Q: What does r²SCAN give for Sc3Ni2Si4 (C2/m, monoclinic)?
A: The avg. Bader charge (Sc) is 1.54 e, the avg. Bader charge (Ni) is -0.75 e and the avg. Bader charge (Si) is -0.78 e.

Task: estimate the r²SCAN result for LaY2Al2 (P4/mbm, tetragonal).
Answer: avg. Bader charge (La) 0.55 e, avg. Bader charge (Y) 1.29 e and avg. Bader charge (Al) -1.57 e